crystal; symmetry; case; method; result
CdCuAs; I4₁md; on the lattice of CaCuAs; r²SCAN; "mean distance to the nearest neighbour 2.507 Å; mean distance from the Cd site to its 12 nearest neighbours 3.171 Å"
ordered Cs₀.₅K₀.₅NbO₃; Amm2; on the lattice of RbKNb2O6; HSE; "mean distance to the nearest neighbour 2.057 Å; mean distance from the Cs site to its 12 nearest neighbours 2.917 Å"
sulfur; P2₁/c; -3.6% biaxial strain in the (100) plane, other dimensions held; r2SCAN+D3(BJ); "mean distance to the nearest neighbour 2.001 Å; shortest distance from S to its first shell of neighbours 1.973 Å; longest distance from S to its first shell of neighbours 2.188 Å"
ordered HgGe₀.₅Si₀.₅As₂; I-42m; on the lattice of Hg2SnSiAs4; r²SCAN; "mean distance to the nearest neighbour 2.513 Å; mean distance from the Ge site to its 4 nearest neighbours 2.560 Å"
Sn2SSe3; P3m1; on the lattice of Mo2SSe3; r2SCAN+D3(BJ); "mean distance to the nearest neighbour 2.642 Å; mean distance from the Sn site to its 6 nearest neighbours 2.659 Å"
La₃Mg₄Lu; P4/mmm; +2.25% biaxial strain in the (001) plane, other dimensions held; r²SCAN; "mean distance to the nearest neighbour 3.409 Å; shortest distance from La to its first shell of neighbours 3.473 Å; longest distance from La to its first shell of neighbours 4.096 Å"
gallium(II) sulfide; Fm-3m; on the lattice of GaSe; r²SCAN; "mean distance to the nearest neighbour 2.737 Å; mean distance from the S site to its 6 nearest neighbours 2.737 Å"
ordered Ba₀.₅Sr₀.₅FeO₃; P4/mmm; spins up-up-down; GGA-PBEsol; mean distance to the nearest neighbour 2.072 Å
FeO₄; I-42m; on the lattice of RuO4; HSE06+D3; "mean distance to the nearest neighbour 1.572 Å; mean distance from the Fe site to its 4 nearest neighbours 1.572 Å"
SrNi3O4; Cmmm; on the lattice of SrCu3O4; r²SCAN; "mean distance to the nearest neighbour 1.981 Å; mean distance from the Ni site to its 4 nearest neighbours 1.906 Å"
Rh₇Ge; Pmm2; on the lattice of Co7Ge; GGA-PBEsol; "mean distance to the nearest neighbour 2.466 Å; mean distance from the Rh site to its 12 nearest neighbours 2.476 Å"
LiCdCl₃; Cmc2₁; on the lattice of LiZnCl3; r2SCAN+D3(BJ); "mean distance to the nearest neighbour 2.398 Å; mean distance from the Cd site to its 4 nearest neighbours 2.456 Å"
ZrPt7; Fm-3m; +3% uniaxial strain along [111], other dimensions held; r²SCAN; "mean distance to the nearest neighbour 2.819 Å; shortest distance from Pt to its first shell of neighbours 2.819 Å; longest distance from Pt to its first shell of neighbours 2.876 Å"
CaGa2Se2Te2; Cccm; +3.6% biaxial strain in the (001) plane, other dimensions held; HSE; "mean distance to the nearest neighbour 2.640 Å; shortest distance from Se to its first shell of neighbours 2.455 Å; longest distance from Se to its first shell of neighbours 2.460 Å"
Rb3CrS4; I-43m; on the lattice of Rb3CrSe4; GGA-PBEsol; "mean distance to the nearest neighbour 2.572 Å; mean distance from the S site to its first shell of neighbours 2.127 Å"
AgScInAl; Pmmm; on the lattice of MgScInAl; r²SCAN; "mean distance to the nearest neighbour 3.036 Å; mean distance from the Ag site to its 12 nearest neighbours 3.055 Å"